{"compound": "tetragonal Ba₁₆Y₇PdMo₈O₄₈", "space_group": "I4/mmm, No. 139", "method": "r2SCAN+U", "E_f [eV atom⁻¹]": -2.98}
{"compound": "rhombohedral ScZr₃Fe₂Al₆", "space_group": "R3m, No. 160", "method": "r2SCAN meta-GGA", "K0 [GPa]": 116}
{"compound": "Cd3I5", "space_group": "C2/m", "method": "r2SCAN+rVV10", "magnetic moment per atom [μB per atom]": 0.00}
{"compound": "monoclinic AsP₁₄S₂", "space_group": "Pc, No. 7", "method": "HSE06 hybrid DFT", "computed electronic band gap [eV]": 1.08}
{"compound": "cubic YNi₃Al₄O₁₂", "space_group": "Im3̄, No. 204", "method": "HSE06 hybrid DFT", "computed Eg^dir [eV]": 3.31}
{"compound": "orthorhombic CsSi₁₃P₃", "space_group": "Pmmn, No. 59", "method": "r2SCAN+rVV10", "E_f [eV atom⁻¹]": -0.15}
{"compound": "β-CuI", "space_group": "P3̄m1, No. 164", "observed": "CuI (F-43m): electronic permittivity = 5.5 (optical dielectric constant)", "method": "r2SCAN meta-GGA", "ε∞ (r2SCAN)": 5.27}
{"compound": "monoclinic CsAgZrS₃(101̄) surface", "space_group": "P2₁/m, No. 11", "method": "r2SCAN+rVV10", "surface formation energy [J m⁻²]": 0.39}